First-principles data

* hexagonal Ir3Co (P-6m2, hexagonal), Ru(Co), 1 in every 9 substituted: r²SCAN DOS near EF (about ±0.4 eV) 0.997 states/eV per atom, spin polarization near EF 4.89 %, cell spin magnetic moment 19.93 μ_B, largest atomic spin magnetic moment 2.106 μ_B
* rhombohedral Hf2Ta2C3 (R3m, rhombohedral), neutral Hf(i), 28 atoms/cell: GGA-PBEsol (remark: doubtful: the average over energy may be far from the value at the Fermi level itself, and can even change the other way) DOS near EF (about ±0.4 eV) 0.433 states/eV per atom
* triclinic InAlGaNAs2 (P1, triclinic): HSE06 DOS near EF (about ±0.4 eV) 0.037 states/eV per atom
* orthorhombic Ta13W3 (Amm2, orthorhombic), neutral Vac(Ta) (site 2 of 7), 32 atoms/cell: r²SCAN DOS near EF (about ±0.4 eV) 1.042 states/eV per atom
* trigonal Ti3InS6 (P-3m1, trigonal), Cl(S) (site 1 of 3), 1 in every 24 substituted: GFN1-xTB (tight binding) DOS near EF (about ±0.4 eV) 1.719 states/eV per atom
* Nb4NiInC2 (P-6m2): GGA-PBEsol DOS near EF (about ±0.4 eV) 0.500 states/eV per atom
* tetragonal W4CoCuAl10 (P4/mmm, tetragonal), Re(W) (next to 8 Al and 4 Cu), doped with 25% rhenium: vdW-DF-cx DOS near EF (about ±0.4 eV) 0.426 states/eV per atom, spin polarization near EF -21.53 %, cell spin magnetic moment 1.695 μ_B, largest atomic spin magnetic moment 1.086 μ_B
* Ir5Ge7 (I4mm), neutral Ir-on-Ge antisite (site 3 of 3), 36-atom cell: HSE06 DOS near EF (about ±0.4 eV) 0.287 states/eV per atom
* orthorhombic Mg2Pd3Cu3 (Pmmm, orthorhombic): HSE06 DOS near EF (about ±0.4 eV) 0.183 states/eV per atom
* tetragonal FeCo2PtNi4 (P4mm, tetragonal), neutral Ni(Co), 32 atoms/cell: GGA-PBEsol DOS near EF (about ±0.4 eV) 1.101 states/eV per atom, spin polarization near EF -48.46 %, cell spin magnetic moment 34.83 μ_B, largest atomic spin magnetic moment 2.769 μ_B
* SnGe5 (Pmm2), neutral Sn vacancy, 24-atom cell: HSE06 DOS near EF (about ±0.4 eV) 0.174 states/eV per atom
* tetragonal TaW4 (I4/m, tetragonal): GGA-PBEsol DOS near EF (about ±0.4 eV) 0.386 states/eV per atom
* monoclinic Au4Cu3In (C2/m, monoclinic): HSE06 DOS near EF (about ±0.4 eV) 0.238 states/eV per atom
* orthorhombic ordered Mg0.5Cd0.5Pt2Ga (Cmmm, orthorhombic): OFR2 DOS near EF (about ±0.4 eV) 0.268 states/eV per atom
* triclinic Sn3Ge4 (P-1, triclinic), neutral Vac(Sn) (site 3 of 3), 28 atoms/cell: r2SCAN+SOC DOS near EF (about ±0.4 eV) 0.227 states/eV per atom
* orthorhombic Hf2ZrIrAu2Al3 (Amm2, orthorhombic), Ti(Zr), 1 in every 4 substituted: MS1 DOS near EF (about ±0.4 eV) 0.520 states/eV per atom
* tetragonal NbMoSn4 (I4/mcm, tetragonal), Bi(Sn), 1 in every 16 substituted: SG4 DOS near EF (about ±0.4 eV) 0.593 states/eV per atom
* monoclinic Ta2Mo2SSe6I (Cm, monoclinic), intermediate pair: rVV10 (remark: doubtful: the average over energy may be far from the value at the Fermi level itself, and can even change the other way) DOS near EF (about ±0.4 eV) 0.400 states/eV per atom
* Y8Ge5Sn (I-4), As substituting for Ge (site 1 of 2), 1 in 10: r2SCAN+SOC DOS near EF (about ±0.4 eV) 0.523 states/eV per atom
* ScZnIn2 (Cmcm), neutral H interstitial, 32-atom cell: GGA-PBEsol DOS near EF (about ±0.4 eV) 0.425 states/eV per atom
* tetragonal InGa2Te4 (I-4, tetragonal): AM05 DOS near EF (about ±0.4 eV) 0.492 states/eV per atom
* tetragonal BaNb5O8 (P4/m, tetragonal), neutral Nb(i), 28 atoms/cell: r2SCAN+D3(BJ)-ATM DOS near EF (about ±0.4 eV) 0.237 states/eV per atom
* Nb5Si3 (P63/mcm), W substituting for Si, 5.56% W: r²SCAN DOS near EF (about ±0.4 eV) 0.590 states/eV per atom
* EuAuAs (P63/mmc), Si substituting for As, 1 in 8: GGA-PBEsol DOS near EF (about ±0.4 eV) 2.552 states/eV per atom, spin polarization near EF 96.48 %, cell spin magnetic moment 55.03 μ_B, largest atomic spin magnetic moment 6.796 μ_B
* tetragonal V3CrMoAl (I4/mmm, tetragonal): r2SCAN-L DOS near EF (about ±0.4 eV) 0.861 states/eV per atom
* tetragonal Ag9Ga2Sn16 (I4mm, tetragonal), intermediate pair: optPBE-vdW DOS near EF (about ±0.4 eV) 0.406 states/eV per atom
* LiMnPt2Sn2 (P-4m2): GGA-PBEsol DOS near EF (about ±0.4 eV) 0.556 states/eV per atom, spin polarization near EF -18.82 %, G_Hill 22.83 GPa, Young's modulus (Voigt–Reuss–Hill average) 63.72 GPa, largest atomic spin magnetic moment 3.719 μ_B, alloy formation enthalpy from the F-43m parent compounds LiPtSn and MnPtSn 3.303 meV/atom
* LaYAl2 (Fm-3m), neutral B interstitial, 32-atom cell: HSE12 DOS near EF (about ±0.4 eV) 0.343 states/eV per atom
* tetragonal ordered PtNi2Al2.5Ga0.5 (I4mm, tetragonal), small pair separation: HISS DOS near EF (about ±0.4 eV) 0.283 states/eV per atom
* TaIr3 (R-3m): HSEsol DOS near EF (about ±0.4 eV) 0.284 states/eV per atom
* rhombohedral Y4RuCu2Zn (R-3m, rhombohedral): HSE06 DOS near EF (about ±0.4 eV) 0.543 states/eV per atom
* monoclinic Sc4CoRh5Sn4 (Pm, monoclinic): HSE06 DOS near EF (about ±0.4 eV) 0.316 states/eV per atom, alloy formation enthalpy from the R3m parent compounds Sc2Rh3Sn2 and Sc2Co3Sn2 8.044 meV/atom